First-principles data

When negative charge carriers (e⁻) in Na<sub>5</sub>CuO<sub>2</sub>S [No. 123] is calculated with HSE06 + spin-orbit coupling, the Seebeck coefficient at 600 K and a carrier concentration of 1e+18 cm⁻³ is -522 μV/K, the Seebeck coefficient at 600 K and a carrier concentration of 1e+19 cm⁻³ is -326 μV/K, the Seebeck coefficient at 600 K and a carrier concentration of 1e+20 cm⁻³ is -155 μV/K and the Seebeck coefficient at 600 K and a carrier concentration of 1e+21 cm⁻³ is -86 μV/K.